Calculated properties

r2SCAN on HSE06 geometries gives a complex of lanthanum at the hafnium position and carbon at the oxygen position in monoclinic hafnia (space group P21/c, No. 14) (charge -2, spin 1/2, on the O site with 4 Hf at a mean 2.20 Å, about C1 symmetry, nucleus: O with 3 Hf at 2.04 to 2.17 Å, 2.85 Å from the atom with the most spin) (remark: in a test radical the isotropic part was over 25% off the all-electron value) an isotropic hyperfine interaction with the oxygen-17 nucleus of -13.6 MHz and an anisotropic ¹⁷O hyperfine coupling constant b (A∥ = a + 2b) of -4.96 MHz.
r2SCAN on HSE06 geometries predicts that chromium at the hafnium position in ordered Hf0.5Zr0.5O2 (space group Pc, No. 7) (polar orthorhombic phase, Hf and Zr in alternate (001) planes, charge 0, spin 1, about C1 symmetry, nucleus: O with 1 Cr at 1.96 Å, 1 Hf at 2.03 Å and 1 Zr at 2.15 Å, 1.96 Å from the atom with the most spin) (remark: in a test radical the isotropic part was over 25% off the all-electron value) has an isotropic hyperfine interaction with the oxygen-17 nucleus of -0.52 MHz and an anisotropic ¹⁷O hyperfine coupling constant b (A∥ = a + 2b) of 1.85 MHz.
DD-PBE0 on HSE06 geometries gives the iridium interstitial in α-aluminum oxide (space group R-3c, No. 167) (charge +2, spin 1/2, about Ci symmetry, nucleus: O with 4 Al at 1.88 to 2.08 Å and 1 Ir at 2.22 Å, 2.22 Å from the atom with the most spin, mean of 2 alike) an isotropic hyperfine interaction with the oxygen-17 nucleus of -117 MHz, an anisotropic ¹⁷O hyperfine coupling constant b (A∥ = a + 2b) of -25.5 MHz, an oxygen-17 quadrupole coupling constant (QCC) of 1.92 MHz and a Voronoi atomic spin population ρ of 0.150 electrons.
HSE06 gives nickel at the zirconium position in monoclinic zirconium dioxide (space group P21/c, No. 14) (charge -2, spin 1, about C1 symmetry, nucleus: O with 3 Zr at 2.11 to 2.21 Å and 1 Ni at 2.21 Å, 2.21 Å from the atom with the most spin) an isotropic hyperfine interaction with the oxygen-17 nucleus of -15.1 MHz, an anisotropic ¹⁷O hyperfine coupling constant b (A∥ = a + 2b) of -2.95 MHz, an oxygen-17 quadrupole coupling constant (QCC) of -1.22 MHz, an EFG asymmetry parameter η of 0.34, a Voronoi atomic spin population ρ of 0.027 electrons and a s contribution to the site's PAW-sphere spin magnetisation of 0.003 electrons.